Computed values

We ran N12-SX on the (110) facet of CsHSe (P2_1/m, monoclinic) (thickness t = 10.8 Å) and found that its calculated band gap is 3.54 eV.
When Al3PAs2 (C2, monoclinic) is calculated with DFT-PBEsol (remark: without LO-TO splitting), the highest zone-center phonon frequency is 410 cm⁻¹.
When the (110) facet of MgHN (Ama2, orthorhombic) (thickness t = 3.5 Å) is calculated with WC, the ionization potential is 4.50 eV.
We ran r2SCAN+SOC on the (010) facet of lanthanum yttrium arsenide (LaY5As6) (C2/m, monoclinic) (thickness t = 18.5 Å) and found that its calculated band gap is 0.00 eV.
We ran HISS on the (010) surface of BaPtZn3 (Cmc21) (18.0 Å film) and found that its density of states within about 0.2 eV of the Fermi level is 0.395 states/eV per atom.
When the (001) facet of chromium hafnium carbide (Cr2Hf2C3) (C2/m, monoclinic) (thickness t = 14.5 Å) is calculated with DFT-PBEsol, the net magnetic moment is 0.15 μB per atom.
When the (11-20) facet of hafnium zinc nitride (Hf2ZnN) (R-3m, rhombohedral) (thickness t = 6.4 Å) is calculated with DFT-r2SCAN, the surface energy is 2.13 J/m².
When a freestanding sheet of P2S3 (Pmn2_1, orthorhombic) (layer count 4) is calculated with DFT-r2SCAN, the electron affinity is 3.61 eV.
When lanthanum ruthenium silver carbide (La2RuAgC) (P4/mmm, tetragonal) is calculated with DFT-r2SCAN, the lattice constant a is 5.365 Å and the lattice constant c is 3.895 Å.
When Ru_Al in Zr3AlC2 MAX phase (1 of 6 replaced) is calculated with r2SCAN+SOC, the density of states within about 0.4 eV of the Fermi level is 0.338 states/eV per atom.
We ran vdW-DF3-opt2 on ordered CdS0.5Se0.5 (I-42d, tetragonal) and found that its volume is 27.2 Å³ per atom.
We ran DFT-HSE06 on the (100) facet of cesium palladium mercury chloride (Cs2PdHgCl6) (I4/mmm, tetragonal) (thickness t = 3.7 Å) and found that its calculated smallest direct gap is 2.953 eV.